GGA-PBE gives Ni incorporated on the Si sublattice (site 3 of 3) in ZrTi₃Si₄ (Cmc2₁) (on 1 of 16 sublattice sites) an energy of substitution of 0.68 eV. r2SCAN+D3(BJ)-ATM predicts that C incorporated on the N sublattice (next to 6 Zr) in Hf₃Zr₄N₇ (P1̄) (on 1 of 14 sublattice sites) (remark: doubtful: it includes the strain energy of another functional's geometry) has an energy of substitution of 1.41 eV. r2SCAN+rVV10 gives La incorporated on the Pt sublattice in HfPtSe₄ (P3̄m1) (on 1 of 4 sublattice sites) (remark: doubtful: it includes the strain energy of another functional's geometry) an energy of substitution of -2.20 eV. GGA-PBEsol gives Te substituting for Se in PbSe (Cmcm) (1 in 12) (remark: doubtful: it includes the strain energy of another functional's geometry) an energy of substitution of 0.44 eV. GGA-PBE gives Ga incorporated on the B sublattice (next to 1 N) in B₂NP (R3m) (on 1 of 26 sublattice sites) (remark: doubtful: it includes the strain energy of another functional's geometry) an energy of substitution of 4.86 eV. rev-vdW-DF2 predicts that As substituting for S (next to 3 Ta) in MoTaS2Se2 (P3m1) (1 in 8) (remark: doubtful: it includes the strain energy of another functional's geometry) has an energy of substitution of 2.29 eV. GGA-PBEsol predicts that Sb substituting for Te in a sheet of MoSTe (1 in 12) has an energy of substitution of 1.00 eV. PET-MAD-S 1.6 (machine-learned potential) predicts that vanadium incorporated on the Os sublattice in rutile-type OsO₂ (on 1 of 8 sublattice sites) has an energy of substitution of -4.05 eV. LAK gives Zn incorporated on the Tl sublattice in TlIn (R3̄m) (on 1 of 16 sublattice sites) (remark: doubtful: it includes the strain energy of another functional's geometry) an energy of substitution of 0.44 eV. GGA-PBEsol predicts that Ni incorporated on the Cu sublattice in BaCu₂As₂ (I4/mmm) (on 1 of 10 sublattice sites) has an energy of substitution of -0.38 eV. GGA-PBE gives Ga incorporated on the Ge sublattice in Co₄GeSi₃ (R3) (on 1 of 4 sublattice sites) (remark: doubtful: it includes the strain energy of another functional's geometry) an energy of substitution of -0.18 eV. GGA-PBEsol gives N incorporated on the O sublattice (4-fold site) in SrNbO₃ (C2/m) (on 1 of 18 sublattice sites) (remark: doubtful: it includes the strain energy of another functional's geometry) an energy of substitution of 2.13 eV. PET-OMat-S (machine-learned potential) predicts that Mg incorporated on the Na sublattice in NaNbS₂ (P6₃/mmc) (on 1 of 8 sublattice sites) has an energy of substitution of 0.70 eV. PET-OMat-S (machine-learned potential) predicts that P substituting for Si (site 3 of 8) in SnGeSi4 (Cm) (1 in 24) has an energy of substitution of -0.09 eV. PET-OMAD-S (machine-learned potential) gives Cl incorporated on the C sublattice (next to 6 Ti) in Ti₃NbAl₂C₂ (P3m1) (on 1 of 8 sublattice sites) an energy of substitution of 1.04 eV. r²SCAN predicts that Ag incorporated on the Ir sublattice in IrPt₇ (Cmmm) (on 1 of 4 sublattice sites) (remark: doubtful: it includes the strain energy of another functional's geometry) has an energy of substitution of -0.27 eV. GGA-PBEsol gives Fe incorporated on the Cr sublattice in TiCrN₂ (P4/mmm) (on 1 of 8 sublattice sites) an energy of substitution of 0.89 eV. GGA-PBEsol gives B incorporated on the N sublattice (next to 3 Mo and 3 Nb) in Nb₂MoN₃ (P6̄m2) (on 1 of 12 sublattice sites) an energy of substitution of 0.50 eV. SevenNet-0 (machine-learned potential) gives As substituting for Ge (site 3 of 3) in Ge3Si5 (P3m1) (1 in 12) an energy of substitution of -0.11 eV. r²SCAN predicts that Ga incorporated on the Si sublattice (next to 3 Co and 6 Ti) in TiCoSi (P31m) (on 1 of 9 sublattice sites) has an energy of substitution of 1.15 eV. r²SCAN predicts that Pd on a lattice site in hcp Pt (on 1 of 36 sublattice sites) has an energy of substitution of -0.07 eV. r²SCAN predicts that Ge incorporated on the Ga sublattice in InGaO₃ (R3c) (on 1 of 8 sublattice sites) has an energy of substitution of 2.07 eV. vdW-DF-cx gives W incorporated on the vanadium sublattice in half-Heusler VCoSb (on 1 of 8 sublattice sites) (remark: doubtful: it includes the strain energy of another functional's geometry) an energy of substitution of 1.43 eV. AM05 gives Zr incorporated on the Ti sublattice in dolomite-type BaB₂TiO₆ (on 1 of 4 sublattice sites) (remark: doubtful: it includes the strain energy of another functional's geometry) an energy of substitution of -1.12 eV.